DFT results

We ran r²SCAN on Fe(N2H4)(PO4) (space group Pccn) and found that its theoretical band gap is 1.6 eV.
When Fr2InGaCl6 (space group Fm-3m) is calculated with r2SCAN+rVV10, the theoretical band gap is 1.9 eV.